Crystal, Symmetry, Case, Method, Remark, Mean density of states in a window of roughly ±0.4 eV centred on E_F [states/eV per atom], Spin polarization near the Fermi level [%], Total magnetic moment per cell [μB], Maximum local spin moment [μB]
Sc2MnAgC (scandium manganese silver carbide), P4/mmm, "V_{Ag}^×, 30 atoms/cell", MS0, not the ground state, 0.557, -8.68, 18.52, 3.487